DFT results

With MVS, we obtain for CoPd2Zn (P4mm) (+1.5% biaxial strain in the (001) plane) a density of states within about 0.2 eV of the Fermi level of 0.648 states/eV per atom, a mean Fermi velocity of 3.388 10⁵ m/s, a spin polarisation near the Fermi level of -51.96 % and a largest spin moment on one atom of 1.947 μB.
Calculations on trigonal ScHfTaO₆ (P3̄1c) with DFT-LDA (remark: doubtful: it includes the strain energy of another functional's geometry) yield an energy of formation of -3.60 eV per atom.
With rVV10, we obtain for CSe2 (P42/mnm) (at 1 GPa) a lowest optical phonon at the zone centre (negative if imaginary) of 41.61 cm⁻¹.
With HSE, we obtain for triclinic BaSbH (P1) ((010) biaxial strain, ε = -3%) a calculated band gap of 0.90 eV.
With GGA-PBEsol, we obtain for CsHgN3O6 (R3) (-4.5% biaxial strain in the (0001) plane) a volume of 14.9 Å³ per atom.
With HSE, we obtain for rhombohedral barium metasilicate (R3̄m) a bulk modulus of 147 GPa.
Calculations on rhombohedral HfTiFe₃As₂ (R3m) with HSE yield an onset of strong absorption (10 per μm) of 2.118 eV, a reflectance at 589 nm of 48.65 % and a refractive index at 193 nm of 1.769.
With OFR2, we obtain for monoclinic AlPS₂ (P2/c) a density of states within about 0.2 eV of the Fermi level of 0.216 states/eV per atom.